First-principles data

Within RPA@r2SCAN, the Ta-Ni compound TaNi (P4/nmm) is found to have a formation energy of -0.2 eV/atom.
GaAl2B2As5 (R3m) was studied in CAM-B3LYP, where its calculated band gap equals 3.6 eV.
the Mg-La-Ag-Au compound Mg6La4AgAu (Fmm2) was studied in PBEsol, where its elastic Debye temperature equals 222.2 K.
Within r2SCAN, Ag2In2SeS3 (C2) (+1% biaxial strain in the (001) plane) is found to have a lowest optical phonon at the zone centre (negative if imaginary) of 28.81 cm⁻¹.
Within PBEsol, CuIn3P2Te2 (P-4m2) is found to have a formation energy of -0.2 eV/atom.
Within HSE06, titanium(IV) phosphide (Pnma) is found to have a calculated band gap of 0.0 eV.
Within PBEsol, Cu5Ag (F-43m) is found to have a density of states within about 0.2 eV of the Fermi level of 0.327 states/eV per atom, a Drude plasma energy (mean over directions) of 6.961 eV and a resistivity times mean free path, ρλ (mean over directions) of 9.012 10⁻¹⁶ Ω m².
Hf2Pt2ZnHg (C2/m) (+1.6% biaxial strain in the (001) plane) was studied in SevenNet-l3i5 (machine-learned potential), where its volume equals 18 Å³/atom.
GeSe2O6 (P21/c) (-0.5% biaxial strain in the (100) plane) was studied in PBEsol, where its lowest optical phonon at the zone centre (negative if imaginary) equals 77.53 cm⁻¹, its mean electronic relative permittivity equals 3.693 and its long-wavelength refractive index (mean over directions) equals 1.922.
Be6S5O (P31m) (+1.6% biaxial strain in the (0001) plane) was studied in PBEsol, where its static dielectric constant equals 8.
Within PBEsol, ordered Cd0.25Zn0.75S0.5Se0.5 (P3m1) is found to have a formation energy of -0.7 eV/atom.
Within PBEsol, Al4RhNi (I422) is found to have a resistivity times mean free path, ρλ (in the basal plane) of 7.181 10⁻¹⁶ Ω m², a resistivity times mean free path, ρλ (along c) of 15.02 10⁻¹⁶ Ω m² and a Poisson's ratio (Hill average) of 0.333.